| Crystal | Case | Method | Remark | Fermi level above the 4H-SiC VBM at which charge states -1 and -2 have equal formation energy [eV] | Fermi level above the 4H-SiC VBM at which charge states -2 and -3 have equal formation energy [eV] |
|---|---|---|---|---|---|
| Si vacancy near the interface of SiO2 on 4H-SiC(11-20) | 4H-SiC region, 6.8 Å from interface no. 2, 4 C in the site's first coordination shell | HISS | one site in one model; the same calculation in HSE06 missed its lab check | 2.86 | 3.18 |